crystal & symmetry & case & theory & E$_{vac}$ − E$_F$ [eV] \\
\hline
Au3Ag8 & C2/m & (100) surface, 13.1 Å film & HISS & 4.2 \\
(100)-oriented Rh$_2$InP surface & Pmmn, no. 59 & slab thickness = 7.1 Å & GGA-PBEsol & 4.7 \\
(110)-oriented Ti$_8$Ta surface & I4/mmm, no. 139 & slab thickness = 6.1 Å & vdW-DF-C09 & 3.4 \\
CaNi4Si2 & P42/mnm & (001) surface, 3.6 Å film & GGA-PBEsol & 3.8 \\